Computed values

Formula; Space group; Case; experiment; Method; Theoretical bandgap energy [eV]
Mg₂Zn₄Se₅Te; P3; -; -; SOGGA; 1.5
Ga₇AlN₈; R3m; -; -; r2SCANh; 3.1
PbTiO3; R3m; on the lattice of PbHfO3; -; HSE06; 4.1
BeHg3S4; P-43m; -; -; HISS; 1.7
strontium peroxide; Cmcm; ε_[001] = +0.75%, uniaxial; -; LDA; 2.3
Si₄Ge₂SnC; Cm; -; -; HSE06; 0.0
rock-salt quicklime; Fm-3m; -; band gap 6.9 eV (direct, optical); DD-RSH-CAM; 7.0
Be₂SbN₃; Cmc2₁; at a pressure of 10 GPa; -; GGA-PBEsol; 1.8
Rb₂HOBr; P2₁/m; -; -; HSE06; 5.0
InGeSb; P6₃mc; -; -; r²SCAN; 0.0
antimonselite (antimony triselenide); -; (100) biaxial strain, ε = -3%; unstrained Sb2Se3 (Pnma): band gap 1.15 eV; optB88-vdW; 0.8
Ga₃AlPSb₃; Cm; (010) biaxial strain, ε = +2%; -; B1WC; 0.6
Zn₃Se₂Te; P3m1; -; -; HSE06; 1.5
NaGeSb; R3m; -; -; HSE06; 0.3
SrCdSbH; P3m1; -; -; LDA; 1.2
MgZnCdSSe₂; Cc; -; -; r2SCAN+SOC; 2.1